## VWO5 in I4mm
revPBE results
remark: doubtful: it includes the strain energy of another functional's geometry
energy of formation: -2.11 eV/atom